DFT results

* BaCuGa3 [I4mm, tetragonal]: DFT-PBEsol calculated electronic band gap 0.0 eV
* orthorhombic MgSiN2: r2SCAN+D3(BJ) ΔH_f -1.4 eV per atom
* Nb4Ti3Mo2 [P-3m1, trigonal]: DFT (r2SCAN) density of electronic states g(E) within roughly 0.2 eV on either side of the Fermi level 1.331 states/eV per atom
* Ba4PN [P2/m]: DFT (LDA) calculated electronic band gap 0.0 eV
* Rb2NaMgF6 [Fm-3m, cubic]: PET-MAD-S 1.6 (machine-learned potential) polycrystalline P-wave velocity 4.237 km s⁻¹, transverse wave speed c_T in a polycrystalline solid 2.208 km s⁻¹, Debye temperature from elastic constants 297.6 K
* ZnGa2Se4 [P-42m, tetragonal]: hybrid DFT (HSE06) wavenumber of the lowest-lying optical phonon at the Brillouin zone centre (negative if imaginary) 77.58 1/cm
* BaCdCuAs2 [I-4m2, tetragonal]: hybrid DFT (HSE06) ΔH_f -0.6 eV per atom
* Sn6Si5Ge [Cm, monoclinic]: DFT (r2SCAN) ΔH_f 0.1 eV per atom
* TaNb3TiN5 [P3m1, trigonal]: TM mean atomic volume 11 Å³/atom
* LuO3 [Cmcm, orthorhombic], -2% biaxial strain in the (001) plane: DFT-PBEsol density of electronic states g(E) within roughly 0.2 eV on either side of the Fermi level 0.993 states/eV per atom, ΔE vs. the undeformed cell 2.113 meV per atom, mean in-plane normal stress in the tension-positive convention -1.968 GPa
* Pd5SnSe2 [I4/mmm, tetragonal]: r2SCAN+D3(BJ) ΔH_f -0.4 eV per atom
* Cu3Si [I4/mmm, tetragonal]: PET-MAD-S 1.6 (machine-learned potential) mean atomic volume 12 Å³/atom